Computed values

| crystal | space group | system | functional | remark | substitution energy [eV] |
|---|---|---|---|---|---|
| ordered Sn$_{0.625}$Ge$_{0.375}$ | P$\bar{4}$3m | Al$_{Ge}$ center, site fraction 1/12 | PET-OMAD-S (machine-learned potential) | - | 0.31 |
| ordered Sn$_{0.25}$Si$_{0.25}$Ge$_{0.5}$ | P$\bar{4}$m2 | Ga$_{Sn}$ center, site fraction 1/8 | PBEsol | doubtful | -0.17 |
| ordered Ge$_{0.1}$Si$_{0.9}$ | R3m | As$_{Si}$ center (site 9 of 9), site fraction 1/36 | r2SCAN | doubtful: it includes the strain energy of another functional's geometry | 0.43 |
| K$_5$CuSb$_2$ | R$\bar{3}$m | Ge$_{Sb}$ center, at a (0001) biaxial strain of +1.2% (ordered structure's axes), site fraction 1/8 | PET-OMat-S (machine-learned potential) | - | 1.69 |
| KLaTi$_2$O$_6$ | Cm | Hf$_{Ti}$ center (site 2 of 2), site fraction 1/6 | PBE | doubtful | -1.07 |
| orthorhombic HgO | - | F$_{O}$ center, site fraction 1/16 | r²SCAN+D4 | doubtful: it includes the strain energy of another functional's geometry | -0.78 |
| Ba$_2$CaIrO$_6$ | Fm$\bar{3}$m | Pd$_{Ir}$ center, site fraction 1/4 | PBE | not the ground state; doubtful | 2.34 |
| antifluorite Mg$_2$Si | - | Al$_{Mg}$ center, site fraction 1/32 | r2SCAN | doubtful | 0.90 |
| zinc-blende InAs | F-43m | Ga substituting for In, 1 in 16 | PBE | doubtful: it includes the strain energy of another functional's geometry | -0.09 |
| BaPbTi$_2$O$_6$ | I4mm | In$_{Ti}$ center, site fraction 1/6 | PBE | doubtful: it includes the strain energy of another functional's geometry | 6.49 |
| Mg$_2$SnSiN$_4$ | I$\bar{4}$ | Cu$_{Mg}$ center (site 1 of 2), site fraction 1/8 | PBEsol | - | 3.66 |
| Cd$_4$Zn$_2$SSe$_5$ | P3m1 | Au$_{Zn}$ center (site 2 of 2), site fraction 1/6 | PBEsol | - | 2.09 |